First-principles data

compound & system & method & remark & conduction band minimum below the vacuum level [eV] \\
\hline
WMoSe$_3$Te & 2D sheet, +0.75% uniaxial strain in its plane, at right angles to a shortest lattice vector & RPBE & doubtful & 3.9 \\
LaLuGeI$_2$ & 2D sheet, +1.2% biaxial strain in its plane & PBEsol & doubtful & 4.3 \\
GeSe & 2D sheet, +3% biaxial strain in its plane & r2SCAN & - & 3.5 \\
HfTiS$_2$Se$_2$ & 2D sheet & r2SCAN & - & 5.5 \\
PbZrBr6 & sheet, -1.5% biaxial strain in its plane & PBEsol & - & 4.2 \\
In$_3$GaSe$_3$S & 2D sheet, -1.2% biaxial strain in its plane & PBEsol & doubtful & 4.3 \\
BiSbSeTe$_2$ & 2D sheet, +1.5% uniaxial strain along a shortest lattice vector & r2SCAN & - & 4.4 \\
SbAlSe2Te & sheet, on the lattice of SbScSe2Te & HSE06 & doubtful & 4.2 \\
GaTe (gallium telluride) & 2D sheet, +6% uniaxial strain in its plane, at right angles to a shortest lattice vector, other dimensions held & HSE06@PBE & - & 4.1 \\
WSSe & 2D sheet, +2% biaxial strain in its plane & PBEsol & doubtful & 3.6 \\
ordered Sb$_2$Se$_{1.5}$Te$_{1.5}$ & 2D sheet & r2SCAN & doubtful & 4.2 \\
ScSbSe2Te & sheet, +1% biaxial strain in its plane & HSEsol & doubtful & 5.0 \\
Sn2Ge2SeTe3 & sheet, +1.6% biaxial strain in its plane & rev-vdW-DF2 & doubtful & 3.9 \\
PbSnNF & sheet & PBE & doubtful & 4.9 \\
WS$_2$ (tungsten sulfide) & 2D sheet, +1% biaxial strain in its plane & PBE & - & 4.0 \\
GeSb$_2$Se$_2$Te$_2$ & 2D sheet, -0.75% uniaxial strain along a shortest lattice vector & r²SCAN+SOC & doubtful & 5.7 \\
BiI$_3$ (bismuth iodide) & 2D sheet & PBE & - & 4.0 \\
SnSiSSe3 & sheet & r2SCAN & doubtful & 5.6 \\
ZrPtS4 & sheet, +2% uniaxial strain in its plane, at right angles to a shortest lattice vector, other dimensions held & HSE06@PBE & - & 4.9 \\
CdGeI6 & sheet & WC & - & 5.7 \\
CuI (copper iodide) & 2D sheet & rSCAN & - & 2.4 \\
InS (indium sulfide) & 2D sheet, +2.4% biaxial strain in its plane & revTPSS & - & 4.6 \\
BiSbTe3 & sheet, +3% biaxial strain in its plane & PBEsol & - & 4.8 \\
BP & 2D sheet & SCAN & - & 4.2 \\
SnSe$_2$ (tin selenide) & 2D sheet & PBEsol & - & 5.2 \\
CrBr$_3$ (chromium bromide) & 2D sheet & PBEsol & - & 4.6 \\
GeBi2Te4 & sheet, +3% biaxial strain in its plane & r2SCAN & doubtful & 4.7 \\
GaSb$_3$SeTe$_5$ & 2D sheet & HSEsol & doubtful & 4.6 \\
Bi$_2$SSe$_2$ & 2D sheet & PBEsol & - & 5.1 \\
Sn3SSe5 & sheet & SCAN & doubtful & 5.4 \\
AsI$_3$ & 2D sheet & PW91 & - & 3.9 \\
GeS & 2D sheet & PBEsol & - & 3.3 \\